| formula | space group | functional | result |
|---|---|---|---|
| Sn3Pb5S2Se2Te4 | P1 | GGA-PBEsol | mean separation ⟨d⟩ between tin and its 6 closest neighbors 3.069 angstrom |
| GeSnSi2O8 | Pmmm | GGA-PBE | mean separation ⟨d⟩ between tin and its 6 closest neighbors 2.007 angstrom |
| Sn3GeO8 | P2 | GGA-PBEsol | mean separation ⟨d⟩ between tin and its 6 closest neighbors 2.071 angstrom; mean separation ⟨d⟩ between germanium and its 6 closest neighbors 1.928 angstrom |
| Pb5SnS4Se2 | Cmmm | GGA-PBEsol | mean separation ⟨d⟩ between tin and its 6 closest neighbors 2.943 angstrom |
| SnGeSc4Te8 | C222 | GGA-PBE | mean separation ⟨d⟩ between tin and its 6 closest neighbors 3.076 angstrom |
| SnHfO4 | P2/c | GGA-PBE | mean separation ⟨d⟩ between tin and its 6 closest neighbors 2.097 angstrom |
| SnZnO3 | C2/m | GGA-PBE | mean separation ⟨d⟩ between tin and its 6 closest neighbors 2.112 angstrom |
| Ge2SnSiO8 | Immm | GGA-PBEsol | mean separation ⟨d⟩ between tin and its 6 closest neighbors 2.016 angstrom |
| Sn3SiO8 | C2/m | GGA-PBEsol | mean separation ⟨d⟩ between tin and its 6 closest neighbors 2.061 angstrom |
| SnZrGeSiO8 | Pm | GGA-PBEsol | mean separation ⟨d⟩ between tin and its 6 closest neighbors 2.048 angstrom; mean separation ⟨d⟩ between zirconium and its 6 closest neighbors 2.070 angstrom |
| PbSn5S4Se2 | Amm2 | GGA-PBEsol | mean separation ⟨d⟩ between tin and its 6 closest neighbors 2.917 angstrom |